Simulation summary

Compound & Space group & Case & Theory & Remark & Result \\
\hline
Fe$_2$BaS$_4$ & I4/m & uniaxially strained by -1.5% along [001], zero transverse strain & LDA & - & energy difference ΔE with respect to the unstrained lattice 3.036 meV atom⁻¹; σ (uniaxial, tension positive) -3.259 GPa \\
MgCaAsI & Pmm2 & - & PBE+D3(BJ) & without LO-TO splitting & highest optical phonon frequency at Γ 340 cm-1 \\
1T-HfSe2 & P-3m1 & - & PBE+D3(BJ) & - & cell volume per atom 24 Å3/atom \\
InAl3O6 & R3 & -1.5% biaxial strain in the (10-10) plane & PBE0@PBE & - & calculated smallest valence-to-conduction band gap at the same k-point 6.089 eV \\
Sc2MgO4 & R3m & - & rigid-ion Morse (force field) & - & cell volume per atom 13 Å3/atom \\
MoLi$_5$NAs$_2$ & P4/mmm & - & r2SCAN & doubtful: it includes the strain energy of another functional's geometry & heat of formation -0.6 eV per atom \\
Ti$_2$ZrBa$_3$O$_9$ & P4mm & at a pressure of 10 GPa & rigid-ion Morse (force field) & - & cell volume per atom 13 Å3/atom \\
WNbO$_4$ & Cmmm & - & PET-OMAD-S (machine-learned potential) & - & B$_0$ 264 GPa \\